Calculated properties

Task: estimate the r²SCAN+rVV10 result for tricarbonyl(trimethylenemethane)ruthenium adsorbed on a full inhibitor layer of diethyl sulfide (bound by Et2S → C2H5S* + C2H5*; 2.2 per nm²), less one molecule per cell, on pristine TiN(100) (lateral cell area: 1.78 nm²).
Answer: minimum O(molecule)–Ti(surface) distance 2.36 Å, height of the precursor Ru atom above the topmost heavy atom of the undisturbed layer 1.1 Å and Bader charge of the adsorbate -0.06 e

Q: What does r²SCAN+rVV10 give for H2O adsorbed on a full inhibitor layer of acetylacetone (enol) (bound by Hacac → C5H7O2* + H*; 2.6 per nm²) on clean C54-TiSi2(001) (lateral cell area: 1.57 nm²) (remark: includes a rearrangement of the surface; the slab has a lower form)?
A: The minimum O(molecule)–Ti(surface) distance is 2.11 Å, the minimum H(molecule)–O(surface) distance is 1.43 Å, the relative lengthening of the molecule's most elongated O-H bond upon adsorption is 9 % and the Bader charge of the adsorbate is -0.01 e.

Q: What does r²SCAN+rVV10 give for tricarbonyl(trimethylenemethane)ruthenium adsorbed on a full inhibitor layer of butanethiol (bound by BuSH → C4H9S* + H*; 2.5 per nm²), less one molecule per cell, on bare TiC(100) (1.21 nm² cell)?
A: The minimum O(molecule)–Ti(surface) distance is 2.03 Å, the nearest molecule-to-surface C-C distance is 1.46 Å, the height of the precursor Ru atom above the topmost heavy atom of the undisturbed layer is -1.6 Å and the Bader charge of the adsorbate is -1.64 e.